First-principles data

Compound	Space group	Functional	Modulus of rigidity [GPa]	Young's modulus (Y) [GPa]	Poisson's ratio ν	Density ρ [g/cm^3]	Hydrostatic bulk modulus [GPa]	A^U
TaNb	Pm-3m	DFT-r2SCAN	49.6	137	0.38	12.6	189	0.06
TlV3O6(SeO3)2	P63	r²SCAN+rVV10	26.2	66.2	0.26	4.82	39.9	0.71
HgCdSeS	R3m	r²SCAN+rVV10	13.9	38.6	0.39	6.53	57.7	1.6
EuNi₂P₄	No. 70	DFT-r2SCAN	55.4	143	0.29	5.72	116	0.17
FeAl₂S₄	No. 121	DFT-r2SCAN	28.2	71.1	0.26	2.70	49.2	1.4
luzonite-type In₃GaAs₄	No. 215	r²SCAN+rVV10	31.9	82.0	0.28	5.56	63.1	0.61
BiMnIrO₆	No. 102	r²SCAN+U	55.3	148	0.34	8.60	152	2.3
V₂O₃F₃	No. 8	r²SCAN+U+rVV10	38.6	95.5	0.24	3.73	37.6	6.1
SrCaGaSi	Amm2	DFT-r2SCAN	32.8	78.5	0.20	3.43	42.4	0.28
Ti₃ZnAl₂	No. 65	DFT-r2SCAN	76.3	187	0.23	4.55	114	1.1
Ca2Ni2GaC	Immm	DFT-r2SCAN	38.7	100	0.30	4.34	77.2	2.0
Y₃Mg₃Pt₂Au	No. 189	DFT-r2SCAN	22.5	62.0	0.38	7.91	86.5	0.54